Calculated properties

Formula	Symmetry	Case	Theory	Remark	Result
orthorhombic ZnSiN2	-	-	HSEsol	-	theoretical lowest direct bandgap 5.120 eV
SnPt3S4Se4	P3m1	-	DFT (LDA)	doubtful: the gap is so narrow that the bands may be crossed or inverted	theoretical lowest direct bandgap 0.682 eV
In2Se5	Cc	-	r²SCANh	-	theoretical lowest direct bandgap 2.068 eV
pyrochlore Sc2Si2O7	Fd-3m	-	r²SCAN0	-	theoretical lowest direct bandgap 6.889 eV
Zn2WMoN4	P-6m2	-	hybrid DFT (HSE06)	-	theoretical lowest direct bandgap 2.310 eV
K4Pb4As2SbP	Cm	-	hybrid DFT (HSE06)	-	theoretical lowest direct bandgap 0.885 eV
In2TaNbO8	P2	-	LAK	-	theoretical lowest direct bandgap 4.014 eV
Bi2O2Se	I4/mmm	applied [001]–[100] shear of +2.25%	DFT (r2SCAN)	-	theoretical lowest direct bandgap 1.772 eV
Bi4Sn3O12	I4/mmm	-	r²SCAN+D3(BJ)	-	theoretical lowest direct bandgap 2.797 eV
Cs2PdF3Br	Amm2	-	DFT (LDA)	-	theoretical lowest direct bandgap 1.571 eV
Mg2SSe	P3m1	-	DFT-PBEsol	-	theoretical lowest direct bandgap 2.737 eV
InGa4AlN6	Pmm2	-	HSEsol	-	theoretical lowest direct bandgap 2.517 eV; median optical transition energy 8.684 eV
PbCd2SeTe2	P3m1	at 2 GPa	LC-ωPBE	-	theoretical lowest direct bandgap 5.396 eV
CH2P4	P1	-	rev-vdW-DF2	-	theoretical lowest direct bandgap 1.640 eV
C5H5NO3	Pnma	at 2 GPa	rVV10	-	theoretical lowest direct bandgap 3.530 eV
In3AlGa2P3Sb3	P31m	in the In3AlGa2As3Sb3 lattice	hybrid DFT (HSE06)	-	theoretical lowest direct bandgap 0.396 eV